| compound | case | method | remark | result |
|---|---|---|---|---|
| water-phase oxidation of Si-Si in the silicon model cluster SiH2(SiH3)-SiH3 by H2O2 with the H3O⁺ cation | 3 further explicit waters, etchant at 1 mol/L, its parts already together, one-step oxidation | LC-ωPBE-D3(BJ)/SMD//B3LYP-D4 | this method missed its lab check | Gibbs energy of the transition state relative to the separated reactants (2 Si-O bonds form, Si-Si breaks, O-O breaks and 2 H transfers, 25 °C) 145.0 kJ/mol |
| the aqueous oxidation of the Si-Si bond of Si(SiH3)(OH)2-SiH3 (a cluster model of silicon) by H2SO5 | 3 further explicit waters, etchant at 1 mol/L, its parts already together, one-step oxidation | r2SCAN-D4/SMD//B3LYP-D4 | this method missed its lab check | Gibbs energy of the transition state relative to the separated reactants (2 Si-O bonds form, Si-Si breaks, O-O breaks and 2 H transfers, 25 °C) 66.1 kJ/mol |
| the aqueous cleavage of the W-O bond of WO2(OH)-OWO2OH (a cluster model of WO3) by acid hydrolysis with H3O⁺ | no further explicit waters, etchant at 1 mol/L, hydrolysis | PBE0-D3(BJ)/SMD//B3LYP-D4 | this method missed its lab check; in ωB97M-V/SMD it lies below a neighboring minimum, so is no barrier from that side; includes the metal's uptake of water; the metal may hold too few waters; with so few waters the separated reactants lie too high, so the etchant seems too reactive; forms with a further bridge, which can be much lower, were left out | free energy barrier to W–O bond breaking measured from the isolated reactants at 25 °C 16.0 kJ/mol |